Crystal, Symmetry, Case, observed, Functional, Remark, Result
SrMgIn4Pd2, Immm, -, -, GGA-PBEsol, -, electronic DOS in a window of about ±0.2 eV centered on the Fermi energy 0.395 states/eV per atom
Al2Pd, "Fm-3m, cubic", -, -, MEAM (force field), -, volume 15.7 A^3/atom
Rh, "P63/mmc, hexagonal", "+2% biaxial strain in the (0001) plane, other dimensions held", "unstrained Rh (fcc, Fm-3m): resistivity = 4.35 μΩ cm (273 K)", GGA-PBEsol, -, electrical resistivity at 300 K 9.1 μΩ·cm
D022 TaNi3, I4/mmm, -1.2% biaxial strain in the (001) plane, -, HSE06, -, electronic DOS in a window of about ±0.2 eV centered on the Fermi energy 0.250 states/eV per atom; mean Fermi velocity ⟨v_F⟩ 6.464 10⁵ m/s; strain energy 4.278 meV/atom; mean biaxial stress (tension positive) -4.742 GPa
Cr4NbTi, "F-43m, cubic", -, -, r²SCAN, -, volume 13.5 A^3/atom
Al2CuSe4, "P-42m, tetragonal", -, -, r²SCAN, -, electronic DOS in a window of about ±0.2 eV centered on the Fermi energy 0.595 states/eV per atom
Sn3SbO4F3, R3, -, -, SevenNet-0 (machine-learned potential), -, bulk modulus B_0 8 GPa
Cu2ZnSnS4, I-4, +2% uniaxial strain along [001], "unstrained Cu2ZnSnS4 (I-4): a = 5.434, c = 10.838 Å (single crystal, off-stoichiometric, Cu/(Zn+Sn)=0.99, Zn/Sn=0.90); unstrained Cu2ZnSnS4 (kesterite, I-4): density = 4.6 g/cm³ (X-ray density from cell and atomic weights, approximate)", HSE06, -, length of lattice vector a 5.412 Å; unit-cell edge length c 11.09 Å; crystal density 4.492 g/cc; mean distance to the closest neighbouring atom 2.349 Å; shortest Cu–neighbor distance in the first coordination shell 2.335 Å; largest Cu–ligand distance in the first coordination shell 2.339 Å
TiNiPd2, P4/mmm, -, -, r²SCAN, -, volume 13.7 A^3/atom
Sn4PbSi3, R3m, on the lattice of Sn4GeSi3, -, BEEF-vdW, -, electronic DOS in a window of about ±0.2 eV centered on the Fermi energy 0.160 states/eV per atom
Cu3GaS4, "I-42m, tetragonal", -, -, HSE06, without LO-TO splitting, maximum zone-center phonon frequency (no LO-TO splitting) 342 cm-1
BaNbO6Sb, "Cm, monoclinic", -, -, r²SCAN, -, mean nearest-neighbour (NN) distance of niobium for a coordination number of 6 2.020 Å; mean nearest-neighbour (NN) distance of antimony for a coordination number of 6 2.006 Å